Computed values

Q: What does optB88-vdW give for a Cu(Ni) center in Ru3IrNiAl5 [P4mm, no. 99] (1 in 4)?
A: The DOS near EF (about ±0.4 eV) is 0.462 states/eV per atom.

Q: What does BEEF-vdW give for a neutral Zr-on-Ti antisite in Zr2TiAl3 [P63/mmc] (36-atom cell)?
A: The DOS near EF (about ±0.4 eV) is 0.939 states/eV per atom.

Task: estimate the LDA result for a Zn(Ni) center (12-fold site) in Ni7As2Te [I4/mmm, no. 139] (14.3% Zn).
Answer: DOS near EF (about ±0.4 eV) 0.726 states/eV per atom

Q: What does SOGGA give for a neutral Mo vacancy (6-fold site) in Mo2V2S7Te [P3m1] (36-atom cell)?
A: The DOS near EF (about ±0.4 eV) is 0.502 states/eV per atom, the degree of spin polarisation around EF is -11.57 %, the total spin moment per cell is 4.361 μB and the largest on-site spin moment is 0.737 μB.